ZrTiPt2Si2 [P-4m2, tetragonal] | r²SCAN | elastic constant C13: 135.6 GPa | elastic constant C33: 246.5 GPa | elastic constant C44: 86.24 GPa | Poisson's ratio (Hill average): 0.314 | longitudinal speed of sound in a polycrystal: 5.466 km/s | transverse speed of sound in a polycrystal: 2.845 km/s
MgZn4SSe4 [I-4m2], on the lattice of CdZn4SSe4 | PBEsol | elastic constant C13: 48.00 GPa | elastic constant C33: 82.92 GPa | elastic constant C44: 32.91 GPa | Poisson's ratio (Hill average): 0.312 | longitudinal speed of sound in a polycrystal: 4.492 km/s | transverse speed of sound in a polycrystal: 2.350 km/s
Ba2Fe2OSe2F2 [I4/mmm, tetragonal] | PBEsol | elastic constant C13: 45.86 GPa | elastic constant C33: 77.57 GPa | elastic constant C44: 39.94 GPa | largest spin moment on one atom: 3.289 μB | Poisson's ratio (Hill average): 0.284 | longitudinal speed of sound in a polycrystal: 4.356 km/s
ordered Ga0.2Al0.8P [I-4m2, tetragonal] | r²SCAN | elastic constant C13: 66.27 GPa | elastic constant C33: 138.0 GPa | elastic constant C44: 68.33 GPa | Poisson's ratio (Hill average): 0.254 | Vickers hardness (empirical estimate): 8.023 GPa | longitudinal speed of sound in a polycrystal: 7.726 km/s
RuPt6Ni [P4/mmm, tetragonal], on the lattice of RuIr6Ni | r²SCAN | elastic constant C13: 260.2 GPa | elastic constant C33: 410.6 GPa | elastic constant C44: 152.9 GPa | Poisson's ratio (Hill average): 0.333 | longitudinal speed of sound in a polycrystal: 4.943 km/s | transverse speed of sound in a polycrystal: 2.474 km/s
ZrNi7 [P-6m2, hexagonal], on the lattice of NbNi7 | PBEsol | elastic constant C13: 165.1 GPa | elastic constant C33: 398.3 GPa | elastic constant C44: 67.34 GPa | largest spin moment on one atom: 0.262 μB | Poisson's ratio (Hill average): 0.353 | longitudinal speed of sound in a polycrystal: 6.016 km/s
ordered In0.5Ga0.5Se [P4/mmm, tetragonal] | optPBE-vdW | elastic constant C13: 42.12 GPa | elastic constant C33: 74.52 GPa | elastic constant C44: 17.94 GPa | Poisson's ratio (Hill average): 0.345 | longitudinal speed of sound in a polycrystal: 3.511 km/s | transverse speed of sound in a polycrystal: 1.708 km/s
Ni5Pd [P4/mmm, tetragonal] | PBEsol | elastic constant C13: 185.0 GPa | elastic constant C33: 284.6 GPa | elastic constant C44: 136.3 GPa | largest spin moment on one atom: 0.697 μB | Poisson's ratio (Hill average): 0.310 | longitudinal speed of sound in a polycrystal: 5.955 km/s
RaSb2O6 [P-31m, trigonal] | PBEsol | elastic constant C13: 50.10 GPa | elastic constant C33: 105.3 GPa | elastic constant C44: 33.96 GPa | Poisson's ratio (Hill average): 0.309 | longitudinal speed of sound in a polycrystal: 4.778 km/s | transverse speed of sound in a polycrystal: 2.513 km/s
SnB2O3F2 [P31m] | LDA | elastic constant C13: 35.04 GPa | elastic constant C33: 117.3 GPa | elastic constant C44: 48.64 GPa | Poisson's ratio (Hill average): 0.213 | longitudinal speed of sound in a polycrystal: 6.202 km/s | transverse speed of sound in a polycrystal: 3.746 km/s
MgBe3SeTe3 [R3m] | PBEsol | elastic constant C13: 29.42 GPa | elastic constant C33: 116.0 GPa | elastic constant C44: 21.59 GPa | Poisson's ratio (Hill average): 0.281 | longitudinal speed of sound in a polycrystal: 4.537 km/s | transverse speed of sound in a polycrystal: 2.505 km/s
Zr2Pd2InAs [I-42d, tetragonal] | r²SCAN | elastic constant C13: 103.8 GPa | elastic constant C33: 179.7 GPa | elastic constant C44: 62.15 GPa | Poisson's ratio (Hill average): 0.320 | longitudinal speed of sound in a polycrystal: 5.023 km/s | transverse speed of sound in a polycrystal: 2.585 km/s